TiOI in Pmmn | r2SCAN+U+rVV10 | on-site magnetic moment m_Ti 0.70 μB
ordered Sr₀.₇₅Ca₀.₂₅FeO₃ in Amm2, No. 38 | r²SCAN | on-site magnetic moment m_Fe 3.11 μB